Calculated properties

With WC, we obtain for Se replacing Cl in cubic antiperovskite Na$_{3}$OCl (1 in 8) a net spin magnetisation per cell of 1 Bohr magnetons and a highest spin magnetic moment among all atomic sites of 0.191 Bohr magnetons. Calculations on the (11-20) surface plane of trigonal ordered In$_{0.5}$Ga$_{0.5}$N (P3m1, no. 156) (5.0 Å film) with GGA-PBEsol yield a mean nearest-neighbor separation of 1.939 angstrom, a slab thickness between the outermost nuclei of 3.606 angstrom and a shortest nearest-neighbor distance of 1.848 angstrom. With r2SCAN+D3(BJ), we obtain for a neutral P vacancy (next to 2 Al and 2 In) in triclinic ordered Al$_{0.75}$In$_{0.25}$P$_{0.5}$Sb$_{0.5}$ (P1, no. 1) (32-atom cell) (remark: doubtful) a net spin magnetisation per cell of 0.333 Bohr magnetons and a highest spin magnetic moment among all atomic sites of 0.026 Bohr magnetons. With r²SCAN, we obtain for monoclinic Al1 N3 Sc1 Y1 (C2/c, no. 15) an average volume per atom of 11.6 Å³ per atom. With DFT-LDA, we obtain for Hf2Ta3 (C2/m) a shortest nearest-neighbor distance of 2.787 angstrom. Calculations on the (10-11) surface plane of rhombohedral Co2 Cu1 Ni2 (R-3m, no. 166) (4.2 Å film) with GGA-PBEsol yield an electron work function of 4.79 eV. Calculations on the (001) surface of ZrNb (P21/m) (11.3 Å film) with SevenNet-l3i5 (machine-learned potential) yield a surface formation energy of 1.52 J m⁻². With PW91, we obtain for the (010) surface plane of monoclinic Al6 As3 P2 Sb1 (Cm, no. 8) (6.1 Å film) a calculated lowest direct bandgap of 1.222 eV. Calculations on F substituting for O (2-fold site) in InVO3 (R32) (4.17% F) with r²SCAN yield an electronic density of states near the Fermi level (within about 0.4 eV) of 0.210 states/eV per atom, a spin polarization near E$_{F}$ of 98.57 %, a net spin magnetisation per cell of 17 Bohr magnetons and a highest spin magnetic moment among all atomic sites of 1.663 Bohr magnetons. Calculations on a neutral In vacancy in hexagonal ordered InGa$_{0.5}$Al$_{0.5}$O$_{3}$ (P-6m2, no. 187) (30-atom cell) with SCAN yield a net spin magnetisation per cell of 3 Bohr magnetons and a highest spin magnetic moment among all atomic sites of 0.322 Bohr magnetons. Calculations on monoclinic In1 Sn2 (P2$_{1}$, no. 4) with GGA-PBEsol (remark: doubtful: it includes the strain energy of another functional's geometry) yield a formation energy per atom of 0.01 eV atom⁻¹. Calculations on a neutral Se vacancy in a sheet of Ga2TeSe (36-atom cell) with GGA-PBE (remark: doubtful) yield an EA of 4.37 eV.